Crystal	Symmetry	System	Method	Remark	Magnetization M [Bohr magnetons per atom]
SrMnP	P4/nmm	at 3 GPa	HSE06	doubtful: the cell isn't fully relaxed	1.23
MnFeGe₂	P4/mmm	-	LDA	-	0.14
Ti₅Ru₃	Im3̄m	-	r²SCAN	-	0.35
HfTiVSe₆	Cm	+3% uniaxial strain along [010]	rev-vdW-DF2	-	0.13
MnCo₄Al₅	P4/mmm	-	PBEsol	-	0.18
RuVO₃	R3̄	-	PBEsol	doubtful: the smearing may have much effect on the result	0.20
TaCo₂	Fd3̄m	-	LDA	-	0.12
CrNi₃Te₄	R3m	spins 120° spiral	PBEsol	-	0.00
Co₂Ni₂AlSn	Pmc2₁	-	PBEsol	-	0.32
Mn₂P₂O₇	P2₁/c	-	PBEsol+SOC	-	0.91
VSSe	Cm	spins alternating (010) planes	rev-vdW-DF2	-	0.00
SrCaFeN₂	C2/m	-	PBEsol0	-	0.00